{"formula": "second transition state in the aqueous cleavage of the Si-C bond of SiF3-CH2NH2 (a cluster model of a low-k film, as made or after a plasma) by OH⁻", "case": "3 further explicit waters, etchant at 1 mol/L, associative path; at this point: Si-O forms and H transfer", "xc": "B3LYP-D4/C-PCM", "interatomic distance r(Si-C) for the bond to the departing group [Å]": 1.924, "unsigned wavenumber of the imaginary mode [cm⁻¹]": 94, "Si···O distance for the bond being formed [Å]": 2.496, "angle θ between the incipient bond and the bond to the leaving group (LG) [deg]": 80}
{"formula": "third transition state in the aqueous cleavage of the Si-C bond of Si(OH)2F-CH2SiH3 (a cluster model of SiC or SiCO) by two HF", "case": "3 further explicit waters, etchant at 1 mol/L, its parts already together, associative path; at this point: Si-C breaks and H transfer", "xc": "B3LYP-D4/C-PCM", "interatomic distance r(Si-C) for the bond to the departing group [Å]": 2.178, "unsigned wavenumber of the imaginary mode [cm⁻¹]": 1366}
{"formula": "product complex of the gas-phase reaction Hf(CH3O)(MeCp)2(CH3) + SiH(NH2)3 → HfH(CH3O)(MeCp)(CH3) + Si(NH2)3(cyclo[C(CH3)CHCHCHCH])", "case": "singlet; second reactant: a molecular model of a hydride on nitride; surface modeled: silicon nitride", "xc": "ωB97X-D3(BJ)", "d(Si–C) for the bond formed by the reaction [Å]": 1.90, "Si-C Mayer bond order (bond formed by the reaction)": 0.91}
{"formula": "first intermediate in the aqueous oxidation of the Si-C bond of SiF3-CH2SiH3 (a cluster model of SiC or SiCO) by HO2⁻", "case": "3 further explicit waters, etchant at 1 mol/L, multistep oxidation; at this point: adduct", "xc": "B3LYP-D4/C-PCM", "interatomic distance r(Si-C) for the bond to the departing group [Å]": 1.874, "new Si–O bond length [Å]": 1.789, "angle θ between the newly formed bond and the bond to the leaving group (LG) [deg]": 88}
{"formula": "transition state of the gas-phase ligand exchange SiH(CH3)2(N(CH3)2) + BH3 → SiH2(CH3)(N(CH3)2) + BH2CH3", "case": "via the spin-singlet route", "xc": "ωB97X-D3(BJ)", "bond-breaking Si···C distance [Å]": 1.98, "Mayer bond index of the breaking Si···C bond": 0.78, "bond-breaking B···H distance [Å]": 1.21, "Mayer bond index of the breaking B···H bond": 0.77, "incipient Si–H bond distance [Å]": 2.08, "Mayer's bond order for the nascent silicon-hydrogen bond": 0.14}
{"formula": "transition state of the gas-phase ligand exchange Sn(CH3)4 + Si(CH3)3(N(CH3)2) → Sn(N(CH3)2)(CH3)3 + Si(CH3)4", "case": "via the spin-singlet route", "xc": "ωB97X-D3(BJ)", "incipient Si–C bond distance [Å]": 2.30, "Mayer's bond order for the nascent silicon-carbon bond": 0.58}